| Formula | Space group | Method | Result |
|---|---|---|---|
| Cr3O8 | C2/m, no. 12 | r²SCAN+U+rVV10 shifted to the HSE06 gap | refractive index at 589 nm (at 21° from a) 2.49; refractive index at 589 nm (at 43° from c) 3.11; refractive index at 589 nm (at 37° from b) 3.20 |
| PtNi3V2 | Pmm2, no. 25 | r²SCAN | energy of formation -0.33 eV/atom |